Calculations on NbV6Ru5 [Cmmm] with r²SCAN yield a minimum V–Ru interatomic distance of 2.59 angstrom and a minimum Nb–V interatomic distance of 2.60 angstrom.
With r²SCAN, we obtain for Zr2MnFe3 [R-3m] (remark: metallic, and in good metals electrons carry most of the heat) a Pugh ratio (K/G) of 1.62, a speed of sound (longitudinal) of 5.73 km s⁻¹, a shear-wave speed cs of 3.33 km s⁻¹, a Debye velocity of 3.70 km s⁻¹, a Debye temperature TD of 445 K and a minimum phonon thermal conductivity of 1.1 W/mK.
With r2SCAN+rVV10, we obtain for C25H32F6NO2PRu [P1] a calculated electronic band gap of 3.5 eV.
Calculations on Sr4NiSb3O12 [Im-3m] with r2SCAN+U yield a Sr 4d projected DOS at the Fermi level (states/eV per Sr atom) of 0.003, a Ni 3d projected DOS at the Fermi level (states/eV per Ni atom) of 0.43, a Sb 5s projected DOS at the Fermi level (states/eV per Sb atom) of 0.25, a Sb 5p projected DOS at the Fermi level (states/eV per Sb atom) of 0.029 and an O 2p projected DOS at the Fermi level (states/eV per O atom) of 0.052.
Calculations on Rb2CeZn3F12 [R-3m] with r²SCAN yield an n-type DOS effective mass of 42 m₀, a CB effective density of states at 300 K of 6.8e+21 cm⁻³, a spacing of the two lowest CBs of 0.11 eV, a mh* of 1.4 m₀, a m*_DOS,h of 3.6 m₀ and an effective density of states in the valence band at 300 K of 1.7e+20 cm⁻³.
Calculations on YCo2Al3 [P6/mmm] with r²SCAN yield an electronic DOS at the Fermi energy of 0.51 per eV per atom.
Calculations on Sr8NiCu2 [C2/m] with r2SCAN+rVV10 yield a magnetic moment per atom of 0.0 μB per atom.
Calculations on VSiF6 [R-3] with r2SCAN+U yield a Pugh ratio (K/G) of 0.94, a speed of sound (longitudinal) of 4.84 km s⁻¹, a shear-wave speed cs of 3.21 km s⁻¹, a Debye velocity of 3.51 km s⁻¹, a Debye temperature TD of 463 K and a minimum phonon thermal conductivity of 1.2 W/mK.